First-principles data

Task: estimate the PET-OMat-S (machine-learned potential) result for monoclinic Mo3Pt (space group P2/m, No. 10).
Answer: lowest ω_opt(Γ) (< 0 if imaginary) 79.29 cm-1

Task: estimate the vdW-DF-C09 result for hexagonal Ru6GeSi2 (space group P-6, No. 174).
Answer: electronic density of states near the Fermi level (within about 0.2 eV) 0.777 states/eV per atom